{"formula": "diffusion of the pair of substitutional Zr and a vacancy on Al sites along the Σ5 (310)[001] symmetric tilt grain boundary in CsCl-type IrAl", "xc": "DFT-r2SCAN", "remark": "not checked against measurements", "E_segr vs the same defect in bulk IrAl (<0 = bound) [eV]": -2.21}